First-principles data

With ωB97M-V/SMD//B3LYP-D4 with 12 explicit outer waters, we obtain for the protolytic equilibrium [Cu(CH2N5)2(H2O)3] ⇌ [Cu(CH2N5)2(OH)(H2O)2]⁻ + H⁺ in aqueous medium (ligand, in any protonation state: 5-aminotetrazolate) (remark: this method missed its lab check; the method's mean absolute error on like measurements is 1.6 log units) a pK_a at 25 °C of 6.9 and a ΔG°_rxn(25 °C) of 39.6 kJ/mol.
With ωB97M-V/SMD//B3LYP-D4 with no outer waters and a literature proton hydration energy, we obtain for the reaction [Cd(C2H8N2)(H2O)4]²⁺ ⇌ [Cd(C2H8N2)(OH)(H2O)2]⁺ + H2O + H⁺ in aqueous solution (ligand, in any protonation state: ethylenediamine) (remark: this method missed its lab check; the method's mean absolute error on like measurements is 4.1 log units) a pK_a at 25 °C of 9.2 and a ΔG°_rxn(25 °C) of 52.6 kJ/mol.
With PBE0-D3(BJ)/SMD//B3LYP-D4 with 12 explicit outer waters, we obtain for the aqueous equilibrium [La(C2HO4)(H2O)7]²⁺ ⇌ [La(C2O4)(H2O)6]⁺ + H2O + H⁺ (ligand, in any protonation state: oxalate) (remark: the same calculation in ωB97M-V/SMD missed its lab check; the method's mean absolute error on like measurements is 2.2 log units) a pK_a at 25 °C of -2.3.
Calculations on the protolytic equilibrium [WO(C6H4O2)(C6H5O2)(OH)] ⇌ [WO(C6H4O2)2(OH)]⁻ + H⁺ in aqueous medium (ligand, in any protonation state: catecholate) with ωB97M-V/SMD//B3LYP-D4 with 12 explicit outer waters (remark: this method missed its lab check; the method's mean absolute error on like measurements is 1.6 log units) yield a pK_a at 25 °C of 3.2 and a ΔG°_rxn(25 °C) of 18.0 kJ/mol.
With PBE0-D3(BJ)/SMD//B3LYP-D4 with no outer waters and a literature proton hydration energy, we obtain for the aqueous-phase deprotonation step [Sn(C2H6O7P2)(H2O)3] → [Sn(C2H6O7P2)(OH)(H2O)]⁻ + H2O + H⁺ (ligand, in any protonation state: 1-hydroxyethane-1,1-diphosphonate) (remark: the same calculation in ωB97M-V/SMD missed its lab check; the method's mean absolute error on like measurements is 4.1 log units) a pK_a at 25 °C of 1.5.
Calculations on the formation of neutral [Ba(HPO4)(H2O)7] and H⁺ from the [Ba(H2PO4)(H2O)7]⁺ cation in water (ligand, in any protonation state: phosphate) with PBE0-D3(BJ)/SMD//B3LYP-D4 with 12 explicit outer waters (remark: the same calculation in ωB97M-V/SMD missed its lab check; the method's mean absolute error on like measurements is 2.2 log units) yield a pK_a at 25 °C of 3.9.
Calculations on the aqueous ionization of [ScCl2(H2O)5]⁺ to [ScCl2(OH)(H2O)3] and H⁺ accompanied by H2O loss with LC-ωPBE-D3(BJ)/SMD//B3LYP-D4 with no outer waters and a literature proton hydration energy (remark: the same calculation in ωB97M-V/SMD missed its lab check; the method's mean absolute error on like measurements is 4.1 log units) yield a pK_a at 25 °C of 0.6.
With ωB97M-V/SMD//B3LYP-D4 with no outer waters and a literature proton hydration energy, we obtain for the protolytic equilibrium [MoOF(OH)2(H2O)2] ⇌ [MoOF(OH)3(H2O)]⁻ + H⁺ in aqueous medium (remark: this method missed its lab check; the method's mean absolute error on like measurements is 4.1 log units) a pK_a at 25 °C of 2.1 and a ΔG°_rxn(25 °C) of 12.1 kJ/mol.
Calculations on the aqueous ionization of [La(C2H6O7P2)(H2O)6]⁺ to [La(C2H5O7P2)(H2O)5] and H⁺ accompanied by H2O loss (ligand, in any protonation state: 1-hydroxyethane-1,1-diphosphonate) with LC-ωPBE-D3(BJ)/SMD//B3LYP-D4 with no outer waters and a literature proton hydration energy (remark: the same calculation in ωB97M-V/SMD missed its lab check; the method's mean absolute error on like measurements is 4.1 log units) yield a pK_a at 25 °C of 7.0.
With PBE0-D3(BJ)/SMD//B3LYP-D4 with 12 explicit outer waters, we obtain for the reaction [Zr(C2H5NO2)(OH)2(H2O)4]²⁺ ⇌ [Zr(C2H4NO2)(OH)2(H2O)3]⁺ + H2O + H⁺ in aqueous solution (ligand, in any protonation state: glycinate) (remark: the same calculation in ωB97M-V/SMD missed its lab check; the method's mean absolute error on like measurements is 2.2 log units) a pK_a at 25 °C of -4.8.
With PBE0-D3(BJ)/SMD//B3LYP-D4 with 12 explicit outer waters, we obtain for the aqueous equilibrium [Ba(C2H5O7P2)(H2O)6]⁻ ⇌ [Ba(C2H4O7P2)(H2O)4]²⁻ + 2 H2O + H⁺ (ligand, in any protonation state: 1-hydroxyethane-1,1-diphosphonate) (remark: the same calculation in ωB97M-V/SMD missed its lab check; the method's mean absolute error on like measurements is 2.2 log units) a pK_a at 25 °C of 2.1.
With PBE0-D3(BJ)/SMD//B3LYP-D4 with no outer waters and a literature proton hydration energy, we obtain for the aqueous equilibrium [Mg(C2H3O2)(H2O)5]⁺ ⇌ [Mg(C2H3O2)(OH)(H2O)4] + H⁺ (ligand, in any protonation state: acetate) (remark: the same calculation in ωB97M-V/SMD missed its lab check; the method's mean absolute error on like measurements is 4.1 log units) a pK_a at 25 °C of 16.0.
Calculations on the aqueous equilibrium [La(C6H5O2)(H2O)8]²⁺ ⇌ [La(C6H4O2)(H2O)7]⁺ + H2O + H⁺ (ligand, in any protonation state: catecholate) with LC-ωPBE-D3(BJ)/SMD//B3LYP-D4 with no outer waters and a literature proton hydration energy (remark: the same calculation in ωB97M-V/SMD missed its lab check; the method's mean absolute error on like measurements is 4.1 log units) yield a pK_a at 25 °C of 7.2.
Calculations on the protolytic equilibrium [Co(C2H5O7P2)(H2O)3] ⇌ [Co(C2H4O7P2)(H2O)3]⁻ + H⁺ in aqueous medium (ligand, in any protonation state: 1-hydroxyethane-1,1-diphosphonate) with ωB97M-V/SMD//B3LYP-D4 with 12 explicit outer waters (remark: this method missed its lab check; the method's mean absolute error on like measurements is 1.6 log units; a ligand is largely a radical, so the oxidation state is only formal) yield a pK_a at 25 °C of 0.0 and a ΔG°_rxn(25 °C) of 0.2 kJ/mol.
With ωB97M-V/SMD//B3LYP-D4 with 12 explicit outer waters plus a DLPNO-CCSD(T) correction found without them, we obtain for the reaction [Zr(C2O4)(H2O)6]²⁺ ⇌ [Zr(C2O4)(OH)(H2O)4]⁺ + H2O + H⁺ in aqueous solution (ligand, in any protonation state: oxalate) (remark: the same calculation in ωB97M-V/SMD missed its lab check; the method's mean absolute error on like measurements is 1.9 log units) a pK_a at 25 °C of -0.4.
Calculations on the formation of [Pb(C6H4O7)(H2O)]²⁻ from [Pb(C6H5O7)(H2O)2]⁻ in water with release of H2O and H⁺ (ligand, in any protonation state: citrate) with r²SCAN-D4/SMD//B3LYP-D4 with 12 explicit outer waters (remark: the same calculation in ωB97M-V/SMD missed its lab check; the method's mean absolute error on like measurements is 2.6 log units) yield a pK_a at 25 °C of 5.8.
With ωB97M-V/SMD//B3LYP-D4 with 12 explicit outer waters, we obtain for the acid dissociation [Mg(C6H5O7)(H2O)3]⁻ ⇌ [Mg(C6H5O7)(OH)(H2O)2]²⁻ + H⁺ in aqueous solution (ligand, in any protonation state: citrate) (remark: this method missed its lab check; the method's mean absolute error on like measurements is 1.6 log units) a pK_a at 25 °C of 12.9 and a ΔG°_rxn(25 °C) of 73.4 kJ/mol.
With r²SCAN-D4/SMD//B3LYP-D4 with no outer waters and a literature proton hydration energy, we obtain for the protolytic equilibrium [Pt(C3H2O4)(H2O)2] ⇌ [Pt(C3H2O4)(OH)(H2O)]⁻ + H⁺ in aqueous medium (ligand, in any protonation state: malonate) (remark: the same calculation in ωB97M-V/SMD missed its lab check; the method's mean absolute error on like measurements is 4.0 log units; a structure keeps a stray imaginary mode) a pK_a at 25 °C of 4.0.
With r²SCAN-D4/SMD//B3LYP-D4 with 12 explicit outer waters, we obtain for the dissociation of aqueous [VO(NH3)(H2O)4]²⁺ into [VO(NH3)(OH)(H2O)3]⁺ and H⁺ (remark: the same calculation in ωB97M-V/SMD missed its lab check; the method's mean absolute error on like measurements is 2.6 log units) a pK_a at 25 °C of 2.7.
With ωB97M-V/SMD//B3LYP-D4 with no outer waters and a literature proton hydration energy, we obtain for the aqueous speciation reaction [B(C2H4NO2)(OH)2] + H2O = [B(C2H4NO2)(OH)3]^- + H^+ (ligand, in any protonation state: glycinate) (remark: this method missed its lab check; the method's mean absolute error on like measurements is 4.1 log units) a pK_a at 25 °C of 10.8 and a ΔG°_rxn(25 °C) of 61.7 kJ/mol.
With ωB97M-V/SMD//B3LYP-D4 with no outer waters and a literature proton hydration energy, we obtain for the dissociation of aqueous [Au(HSO4)(H2O)3]²⁺ into [Au(HSO4)(OH)(H2O)2]⁺ and H⁺ (ligand, in any protonation state: sulfate) (remark: this method missed its lab check; the method's mean absolute error on like measurements is 4.1 log units) a pK_a at 25 °C of -18.4 and a ΔG°_rxn(25 °C) of -105.2 kJ/mol.
With PBE0-D3(BJ)/SMD//B3LYP-D4 with 12 explicit outer waters, we obtain for the aqueous equilibrium [Sn(HSO4)(H2O)4]⁺ ⇌ [Sn(SO4)(H2O)3] + H2O + H⁺ (ligand, in any protonation state: sulfate) (remark: the same calculation in ωB97M-V/SMD missed its lab check; the method's mean absolute error on like measurements is 2.2 log units) a pK_a at 25 °C of -4.1.
Calculations on the protolytic equilibrium [Ti(C6H4O2)2(H2O)2] ⇌ [Ti(C6H4O2)2(OH)(H2O)]⁻ + H⁺ in aqueous medium (ligand, in any protonation state: catecholate) with r²SCAN-D4/SMD//B3LYP-D4 with 12 explicit outer waters (remark: the same calculation in ωB97M-V/SMD missed its lab check; the method's mean absolute error on like measurements is 2.6 log units) yield a pK_a at 25 °C of 1.0.
With r²SCAN-D4/SMD//B3LYP-D4 with no outer waters and a literature proton hydration energy, we obtain for the aqueous equilibrium [MoO2(HPO4)(OH)(H2O)2]⁻ ⇌ [MoO3(HPO4)]²⁻ + 2 H2O + H⁺ (ligand, in any protonation state: phosphate) (remark: the same calculation in ωB97M-V/SMD missed its lab check; the method's mean absolute error on like measurements is 4.0 log units) a pK_a at 25 °C of 3.5.